First-principles data

Ga₅InSe₅S (Cm, monoclinic), freestanding sheet, 1-layer by r2SCAN+D3(BJ) => cleaving energy 0.3 J m⁻²
Al₃In₃N₄P₂ (P1, triclinic), S_P center (next to 4 Al), 1 out of 4 by HSE => calculated E_gap (HOMO-LUMO) 0.000 eV
TaNbCrRu intermetallic (P4mm, tetragonal), (110) slab, 6.6 Å slab by r²SCAN => density of states within about 0.2 eV of the Fermi energy 0.617 states/eV per atom, near-E_F spin polarization -19.27 %, maximum local spin moment 2.865 μ_B
yttrium platinum arsenide YPt₃As (I4mm, tetragonal) by r²SCAN => length of lattice vector a 4.024 Å, c lattice constant 11.28 Å
In₃AlGe₄O₁₄ (R-3m, rhombohedral) by RS-DDH => calculated bandgap energy 3.8 eV
Sc₆AlSn intermetallic (P4/mmm, tetragonal), Pb_Sn center, 1 out of 4 by SCAN+rVV10 (remark: doubtful: it includes the strain energy of another functional's geometry) => substitution energy 0.3 eV
calcium cobalt palladium germanide CaCoPdGe₂ (I-4m2, tetragonal), Pd_Co× center, calculated in a cell of 25 atoms by optPBE-vdW => density of states within about 0.4 eV of the Fermi energy 0.614 states/eV per atom, near-E_F spin polarization -4.06 %, total spin moment m_s of the cell 3.342 μ_B, maximum local spin moment 0.736 μ_B
barium strontium aluminum oxide BaSr₂AlO (Pmmm, orthorhombic), V_O× center, calculated in a cell of 30 atoms by r²SCAN => density of states within about 0.4 eV of the Fermi energy 0.728 states/eV per atom
ordered WSe₁.₅Te₀.₅ (P-6m2, hexagonal) by r2SCAN+D3(BJ) => length of lattice vector a 3.351 Å, c lattice constant 26.73 Å
orthorhombic barium indate, Pb_In center (6-fold site), 1 out of 8 by GGA-PBEsol => substitution energy 1.9 eV
Pt₄Ni₃Ga intermetallic (I4/mmm, tetragonal), (100) slab, 3.8 Å slab by GGA-PBEsol => total magnetic moment per atom 0.4 μB per atom
Pb₄Sr₄S₄TeSe₃ (R3m, rhombohedral) by MACE-MPA-0 (machine-learned potential) => bulk modulus 41 GPa